Calculated properties

CH3-functionalized a-SiO2 with 4.1 Si-CH3 sites per nm², C atom (in a molecule with no bond to the surface; bonded to 2 H, C and Ga; one of 3 alike) of intact adsorbed GaEt3, at a coverage of 0.69/nm²
functional: PBEsol ΔSCF on r²SCAN+rVV10 geometries
remark: its lab check passed, but had no case like this; one small patch, and a learned potential made the glass
core-level C 1s binding energy (from the vacuum level of the adsorbate-free surface, calibrated to one measured line): 288.21 eV